Simulation summary

We ran BEEF-vdW on Ti5NbIr6 (Immm) and found that its heat of formation is -0.83 eV/atom. When TaLaMgBaO6 (F-43m) is calculated with HSE06, the calculated direct band gap is 5.128 eV. When SbIn3O6 (P21/m) is calculated with r2SCAN, the average distance from the O site to its first coordination shell is 2.238 Å. We ran LDA on Au2AgCsSe2 (C2/m) (biaxially strained by +1.6% in the (001) plane) and found that its harmonic average of the effective mass of holes over crystal directions is 0.553 m_e.